## freestanding (001)-oriented Hf$_{0.5}$Zr$_{0.5}$O$_{2}$ thin film 6 cation layers thick, cut from the ferroelectric orthorhombic Pca2_1 phase, polar axis c, Hf and Zr in alternate planes, 1×2 cell, with 2 × (OH⁻ added on the positive face and H⁺ added on the negative face), doped with 1 N for O and 1 F for O per 53 Å² cell, dopants in the middle layers
LDA on r2SCAN+rVV10 geometries results
remark: not checked against measurements
N substitution energy, HF and NH$_{3}$ consumed and H$_{2}$O produced: 1.735 eV per N

## wurtzite ZnO with 25% Cd on the cation sublattice, (0001) epitaxial film, biaxial strain of 0%, alloy modelled by one Zn$_{36}$Cd$_{12}$O$_{48}$ SQS, spatially uniform P reversal passing through hexagonal BN-like layers
r2SCAN+rVV10 results
remark: this method missed its lab check; real films switch at far lower fields
intrinsic E$_{c}$ from the steepest slope of the path (forward): 34.9 MV/cm
E$_{c}$ (intrinsic, max. path slope, backward): 33.1 MV/cm

## bare Ir(111), reaction WF6 → WF5* + F* (dissociative adsorption), 1.02 nm² cell
r2SCAN+rVV10 results
remark: the saddle may be that of another motion
zero-point energy correction to the activation energy from the adsorbed state: -0.01 eV
ΔZPE of the transition state relative to the separated reactants: -0.01 eV

## β-Si$_{3}$N$_{4}$(0001) with 6.0 NH$_{2}$/nm² and 6.0 NH/nm², band of the bend of CH bonded to two C and Ru (mixed with the C-C stretch of CH bonded to two C and Ru; the 2nd highest in wavenumber of 4 such; 2 modes per cell) at the reacting site after the step N-H* + RuCp2 → N-Ru(C5H5)* + CpH, computational cell 1.5 nm² in area
rev-vdW-DF2 results
remark: such values missed their lab check in r2SCAN+rVV10; the product may have lower forms
harmonic vibrational frequency (intensity-weighted average): 1032 cm-1

## zinc-blende ZnS (F-43m), Ni on Zn's site, in its lowest form at each charge
r²SCAN results
remark: not checked against measurements
relaxation volume in charge state -1 with the Fermi level at the valence band maximum: -5.9 Å^3
relaxation volume for q = -1, E$_{F}$ at the CBM: -15.3 Å^3
rate of change of the formation energy with equibiaxial tensile strain in (001), charge -1, Fermi level at the top of the valence band: 23 meV/%
strain sensitivity of the defect formation energy under [110] uniaxial tensile stress, signed minimum over orientations (q = -1, Fermi level at VBM): 5 meV/%
strain coefficient of the formation energy (tension positive) for uniaxial loading along [110] with free lateral relaxation, most positive over orientations, charge -1, Fermi level at E$_{V}$: 19 meV/%

## bare Ta(110), C atom (in C14H17Ru; bonded to 3 C and Ru; one of 2 alike) of reacted Ru(EtCp)2 (split into C14H17Ru (on Ta) and H (on Ta)), coverage 0.81 per nm²
RPBE ΔSCF on r2SCAN+rVV10 geometries results
remark: its lab check passed, but had no case like this; other products may be lower
BE(C 1s) relative to the Fermi edge with single-line experimental calibration: 284.53 eV

## interstitial B at the coincidence interface of NiAl(110) with O-terminated α-quartz SiO$_{2}$(0001), interfacial solute density of one atom per 1.74 nm², 15:8 surface cells in coincidence at 30°, SiO$_{2}$ side strained by 2.9% and 0.8%
r²SCAN results
remark: this method missed its lab check; an idealized interface, with no sites tried inside the SiO2; the partner has distorted; may depend strongly on the coverage; on the faces it's nearly two separate defects; the fracture surfaces are metastable; the conductor would break within itself first; the bare oxygen-rich face may have a lower form
solute-induced change in the work of separation per solute atom in the Rice-Wang model, solute on the NiAl side after fracture (negative = embrittling): 0.19 eV

## CF/monoclinic HfO$_{2}$($\bar{1}$11) adsorption system, bare surface, non-dissociative adsorption, θ = 0.76 nm⁻²
RPBE-D3//r2SCAN+rVV10 results
remark: not checked against measurements; at best metastable, as a reacted form is lower in r2SCAN+rVV10; a bond of the surface opens
binding energy to the surface (negative if bound): -2.25 eV

## amorphous indium gallium zinc oxide with an atomic ratio of In:Ga:Zn = 4:1:1, O atom (bonded to 1 In, 1 Ga and 1 Zn; to 2 In, 1 Ga and 1 Zn without the defect; 2.71 Å from the defect) at interstitial H (charge -1; as a hydroxyl; nearest metals Ga at 2.5 Å, Ga at 2.5 Å, In at 2.6 Å, In at 2.7 Å and In at 2.8 Å)
HSE06 on r2SCAN geometries results
remark: such values missed their lab check; a learned potential made the glass; the structure isn't a minimum in HSE06; metals trap two of the electrons, and in HSE06 such forms are almost never as stable as charge +1
C_Q(¹⁷O): 3.78 MHz

## CH$_{2}$CC(ads) → CH$_{2}$(ads) + C2(ads) on NiAl(100) with Al termination
r2SCAN+rVV10//rev-vdW-DF2 results
remark: not checked against measurements
reaction energy E$_{rxn}$, non-interacting separate adsorbates: 0.18 eV

## amorphous indium gallium zinc oxide with an atomic ratio of In:Ga:Zn = 1:4:1, Ga atom (bonded to 5 O; 3.49 Å from the defect) at an O vacancy holding two H (charge +2; as one H on metal and a hydroxyl; the missing O was bonded to 3 Ga and 1 Zn; nearest metals Ga at 1.8 Å, Ga at 2.0 Å, Ga at 2.4 Å, Zn at 2.7 Å and Ga at 3.5 Å)
HSE06 on r2SCAN geometries results
remark: such values missed their lab check; a learned potential made the glass
⁷¹Ga NMR quadrupolar coupling parameter C_Q: 16.6 MHz

## GaN, vacancy–Mn defect pair (Va$_{Ga}$–Mn$_{Ga}$), charge 0, spin 5/2, about Cs symmetry, nucleus: Ga with 4 N at 1.93 to 1.95 Å, 3.16 Å from the atom with the most spin, mean of 2 alike
HSE results
remark: may be spin-contaminated; the isotropic part lacks core polarization
A$_{iso}$(⁶⁹Ga): 28.2 MHz
axial hyperfine coupling constant b of ⁶⁹Ga (with A∥ = a + 2b): 1.33 MHz

## TS of the oxidative addition Ru(CH$_{2}$CHCHCH$_{2}$)(CO)$_{2}$(g) + CH$_{3}$OH(g) → RuH(CH$_{2}$CHCHCH$_{2}$)(CH$_{3}$O)(CO)$_{2}$(g), singlet reaction channel
ωB97X-D3(BJ) results
d(O–H) of the breaking bond: 1.54 angstrom
MBO of the breaking O–H bond: 0.22
interatomic distance R(Ru-O) of the incipient bond: 2.12 angstrom
Mayer's bond order for the nascent ruthenium-oxygen bond: 0.56
interatomic distance R(Ru-H) of the incipient bond: 1.60 angstrom
Mayer's bond order for the nascent ruthenium-hydrogen bond: 0.62

## α-cristobalite SiO$_{2}$(101) with single silanols (one OH per surface Si) at 4.9 per nm², reaction O-Zr(NMe2)3* + OH → O-Zr(NMe2)2(NMeCH2)* + H2O (hydrogen abstraction by a radical; following O-H* + Zr(NMe2)4 → O-Zr(NMe2)3* + HNMe2; the grafted Zr is bonded to one O and one OH of the surface), slab model with a 1.63 nm² lateral cell
ωB97M-V//r2SCAN+rVV10 results
remark: not checked against measurements; no saddle was found; the starting surface has a lower form
overall reaction barrier, maximum energy rise from any state to a subsequent state, including product desorption: 0.21 eV

## amorphous indium gallium zinc oxide with an atomic ratio of In:Ga:Zn = 2:3:1, O atom (bonded to 1 In, 1 Ga and 2 Zn; 2.91 Å from the defect) at interstitial H (charge -1; as a hydroxyl; nearest metals Zn at 2.4 Å, Zn at 2.5 Å, In at 2.6 Å, Ga at 2.9 Å and Ga at 3.3 Å)
r²SCAN results
remark: such values missed their lab check; a learned potential made the glass; metals trap two of the electrons, and in HSE06 such forms are almost never as stable as charge +1; includes a lasting rearrangement of the glass; the sign means little, as η is near 1
C_Q(¹⁷O): 1.31 MHz
asymmetry η$_{Q}$ of the quadrupole coupling tensor: 0.98

## an extra Ge atom in amorphous Si4O5N2, charge +2, mean over cells' lowest sites
r²SCAN results
remark: a learned potential made the glass
Q$_{B}$(Ge): 1.23 e
total spin moment M$_{tot}$: 0.0 Bohr magnetons

## amorphous In-Ga-Zn oxide (In:Ga:Zn = 1:3:6), 42 Zn atoms, defect-free, quenched sample 5
LAK on r2SCAN geometries results
remark: such values missed their lab check; a learned potential made the glass
average magnitude of the ⁶⁷Zn quadrupole coupling constant C_Q over all Zn atoms: 20.9 MHz
average absolute ⁶⁷Zn NQCC (C_Q) across the 32 sites bonded to 4 O atoms: 20.6 MHz
average absolute ⁶⁷Zn NQCC (C_Q) across the 9 sites bonded to 5 O atoms: 17.3 MHz

## Ge(100)-(2×1), with one SH and one H on each dimer, and every SH on the same side of the row, reaction S-H* + InMe3 → S-InMe2* + CH4 (first ligand exchange), 1.28 nm² cell
HSE06-D3(BJ)//r2SCAN+rVV10 results
remark: r2SCAN+rVV10 missed its lab check on barriers
E$_{a}$ from the adsorbed state: 0.67 eV
apparent barrier referenced to separated reactants: -0.14 eV
reverse barrier from the adsorbed products: 2.25 eV
overall reaction barrier, maximum energy rise from any state to a subsequent state, including product desorption: 0.67 eV

## H-terminated Si$_{0.5}$Ge$_{0.5}$(100)-(2×1) with one H per dimer atom, etch step (*GeH)(*Si)2Si(OH) + H2O(g) → (*Si)2Si(OH)2 + *GeH2 (H2O breaking the Si-Ge dimer bond), 1.22 nm² surface cell, reaction at Si breaking its 2.47 Å bond, initial-state bond distances 1.66 Å (O), 2.35 Å (Si), 2.36 Å (Si) and 2.47 Å (Ge)
r2SCAN+rVV10 results
remark: this method missed its lab check on barriers; one random arrangement of the alloy
E$_{a}$ (from the adsorbed state): 1.17 eV

## reaction Ni(acac)2(g) + 16 H2O(g) → Ni(s) + 10 CO2(g) + 23 H2(g), acac: acetylacetonate
ωB97M(2) with measured sublimation enthalpies results
remark: the same calculation in ωB97M-V missed its lab check
heat of reaction at 298 K (ΔH): 7.34 eV

## aqueous etch step in which F⁻ breaks the Si-O bond of Si(OH)F$_{2}$-OH, extra explicit waters: 3, etchant: 1 M, mechanism: associative
ωB97M-V/SMD//B3LYP-D4 results
remark: this method missed its lab check
Gibbs free energy barrier at 25 °C (largest rise from the reactants or any preceding minimum): 81.3 kJ/mol
per-bond log10 TST rate (rate in s⁻¹) for 1 M etchant at T = 25 °C: -1.4
per-bond log_10(k$_{TST}$/L mol⁻¹ s⁻¹) at 25 °C in the dilute limit: 0.9

## bare TiN(100), one impact of a neutral 5 eV H atom, incident along the normal, aimed at a point 0.1 Å from the highest Ti atom, on a line that passes 0.10 Å from Ti 0.2 Å below the top and 0.10 Å from N 2.2 Å below the top, slab at 0 K
r2SCAN molecular dynamics results
remark: not checked against measurements; one trajectory, not a mean; leaves out the loss to the electrons, which may be larger
number of target bonds broken and not re-formed: 0.00

## protonolysis reaction GeCl(NH$_{2}$)$_{3}$(g) + NH$_{3}$(g) → Ge(NH$_{2}$)$_{4}$(g) + HCl(g)
transition-state theory with Eckart tunneling on PBE0-D3(BJ)//ωB97X-D3(BJ) results
remark: the same calculation in ωB97M-V missed its lab check on rates
log₁₀ of the second-order rate constant (cm³ molecule⁻¹ s⁻¹) in the infinite-pressure limit at 100 °C: -19.9
log₁₀ of the second-order rate constant (cm³ molecule⁻¹ s⁻¹) in the infinite-pressure limit at 200 °C: -17.9
log₁₀ of the second-order rate constant (cm³ molecule⁻¹ s⁻¹) in the infinite-pressure limit at 300 °C: -16.7
log₁₀ of the second-order rate constant (cm³ molecule⁻¹ s⁻¹) in the infinite-pressure limit at 400 °C: -16.1

## surface step H$_{2}$* + I* → HI* + H* over Si-terminated Mo$_{5}$Si$_{3}$(110)
rev-vdW-DF2 results
d(H–H) at the saddle point for the bond being cleaved: 1.45 angstrom
d$_{TS}$(H-I), forming bond: 1.75 angstrom
ν$_{imag}$ of the transition state (magnitude, slab frozen): 455 cm-1
net charge on the adsorbate at the saddle point (Bader partitioning): -0.57 e
zero-point energy contribution to the forward activation barrier: 0.00 eV

## gaseous InMe2(OH), name: hydroxodimethylindium
G0W0@ωB97X-D3(BJ)//ωB97X-D3(BJ) results
remark: not checked against measurements
binding energy of the occupied level numbered 8 from the HOMO, degenerate sets counted once: 24.1 eV
binding energy of the occupied level numbered 9 from the HOMO, degenerate sets counted once: 24.5 eV
binding energy of the occupied level numbered 10 from the HOMO, degenerate sets counted once: 29.1 eV

## rutile O$_{2}$Sn (P4$_{2}$/mnm), N–N defect pair (N$_{O}$–N$_{O}$), charge 0, spin 1, about C2h symmetry, nucleus: Sn with 6 O at 2.04 to 2.07 Å, 4.71 Å from the atom with the most spin, mean of 2 alike
PBEsol on HSE06 geometries results
atomic spin population (Voronoi partitioning): -0.001 electrons

## wet-etch scission of the Si-Si bond of the phosphorus-doped silicon model cluster SiF$_{3}$-SiH$_{2}$PH$_{2}$ by HF$_{2}$⁻, extra explicit waters: 3, etchant: 1 M, mechanism: associative
r2SCAN-D4/SMD//B3LYP-D4 results
remark: this method missed its lab check
G(first intermediate, adduct) − G(separated reactants) at 25 °C: -20.3 kJ/mol
G$_{rel}$ of the second TS (H transfer and Si–F bond formation, 25 °C, zero at the isolated reactants): -1.3 kJ/mol
relative free energy at 25 °C of the adduct formed as the second intermediate, with the sum of the isolated reactants set to zero: -13.5 kJ/mol
ΔG of the third saddle point relative to separated reactants, breaking of the Si-Si bond, 25 °C: 28.4 kJ/mol
ΔG(isolated reactants → IM3) at 25 °C (bond broken and new group on the center in IM3): 12.3 kJ/mol
Gibbs free energy of the product complex relative to the separated reactants at 25 °C: -149.7 kJ/mol

## N$_{2}$H$_{4}$(a) → NH$_{2}$NH(a) + H(a) on Rh(111) precovered with 1.3 hexafluoroacetylacetonato ligands/nm², 1.57 nm² cell, hfac: hexafluoroacetylacetonate
rev-vdW-DF2 results
remark: this method missed its lab check on clean surfaces' barriers
activation energy from the adsorbed reactant: 1.08 eV
reverse activation barrier from the separately adsorbed products: 1.20 eV

## HfN/Ga$_{0.67}$Sc$_{0.33}$N/HfN stack in short circuit ((0001)-oriented wurtzite film, Hf-terminated (111) electrodes), 8 cation planes thick, ordered alloy with zigzag chains of the rarer cation, rock-salt HfN strained to fit the film, single domain, at the interface that the polarization points toward
r2SCAN+rVV10 results
remark: not checked against measurements; an interface reacted
number of contacts from film Sc to electrode Hf, normalized by interface area: 10.6 per nm²
minimum d(Sc–Hf) across the interface (film Sc, electrode Hf): 3.55 angstrom
mean interfacial bond length between film Sc and electrode Hf: 3.59 angstrom

## amorphous gallium zinc oxide with an atomic Ga:Zn ratio of 1:5, O atom (bonded to 4 Zn; 3.69 Å from the defect) at an O vacancy holding two H (charge +2; as one H on metal and a hydroxyl; the missing O was bonded to 1 Ga and 3 Zn; nearest metals Ga at 1.8 Å, Zn at 1.9 Å, Zn at 2.5 Å, Ga at 3.2 Å and Zn at 3.2 Å)
LAK on r2SCAN geometries results
remark: such values missed their lab check; a learned potential made the glass
C_Q(¹⁷O): 2.27 MHz

## Al(OH)$_{2}$(H$_{2}$O)-NH$_{2}$ + H$_{2}$O$_{2}$ reaction in water (Al–N bond oxidation, cluster model of AlN), 3 additional explicit water molecules, 1 M etchant, stepwise oxidation
DLPNO-CCSD(T)/CBS//B3LYP-D4 plus ωB97M-V/SMD solvation results
remark: this method missed its lab check; the metal has fewer neighbors than in many solids, so may react far more easily than its film; the metal may hold too few waters; ωB97M-V's barriers on metals are below measured ones
Gibbs free energy barrier at 25 °C (largest rise from the reactants or any preceding minimum): 152.7 kJ/mol
per-bond log10 TST rate (rate in s⁻¹) for 1 M etchant at T = 25 °C: -14.0

## one Ca atom on free-standing monolayer 1H-MoSe2 with a vacancy of one Mo and all its six Se neighbours
HSE06+rVV10 on r2SCAN+rVV10 geometries results
remark: not checked against measurements; the empty opening is metastable; assumes that the spin changes freely; leaving the opening costs more
penetration barrier through the sheet from the landing site: 0.20 eV